First-principles data

compound & system & method & remark & result \\
\hline
am-InGaZnO$_{4}$ & O atom (bonded to 2 In and 2 Ga; 3.98 Å from the defect) at interstitial H (charge -1; as H on metal; nearest metals Ga at 1.8 Å, In at 2.0 Å, Ga at 2.9 Å, In at 2.9 Å and In at 3.0 Å) & HSE06 on r²SCAN geometries & such values missed their lab check; a learned potential made the glass; usually not the lowest form at this charge; the sign means little, as η is near 1 & C_Q(¹⁷O) 2.78 MHz \\
α-quartz SiO2(0001) with 9.7 F per nm² & recoil ejection of O from the surface, outward normal impulse on the oxygen atom, bound to the surface via 2 silicon neighbors and recessed 1.87 Å from the highest atom, recoil energy 12.62 eV, one trajectory in a 1.44 nm² cell at 0 K & r²SCAN molecular dynamics & - & oxygen height increase Δh at 69.94 fs 3.55 Å; oxygen height increase Δh at 90.94 fs 4.00 Å; oxygen height increase Δh at 114.94 fs 4.50 Å \\
HBr* on m-HfO$_{2}$(001) fluorinated with 7.6 bridging F per nm² & not dissociated, surface concentration 0.95E14 cm-2 & HSE06-D3//r²SCAN+rVV10 & not checked against measurements; one of several forms of this termination; the surface is metastable, as it has a lower form; at best metastable, as a reacted form is lower in r2SCAN+rVV10 & adsorbate binding energy E$_{b}$ (more negative = stronger binding) -0.61 eV \\
clean Si(111)-2×2 with adatoms & band of the umbrella of SnH3 bonded to Si (one mode per cell) at the reacting site after the step SnH4(g) → SnH3* + H* (at an adatom and the nearest rest atom (bare Si and bare Si)), in-plane cell area of 1.5 nm² & r²SCAN+rVV10 & the product may have lower forms & harm. freq. 651 1/cm; harmonic frequency ω of the deuterated analog (D for H) 464 1/cm \\